Calculated properties

rhombohedral Si5C2Ge2Sn [R3m] was studied in optB88-vdW, where its average volume per atom equals 18.3 A^3/atom.
Within PET-OMat-S (machine-learned potential), rhombohedral InGa3AlN5 [R3m] (+1.6% biaxial strain in the (0001) plane, other dimensions held) is found to have a lowest q = 0 optical phonon frequency ν_opt (minus sign if imaginary) of 72.33 1/cm.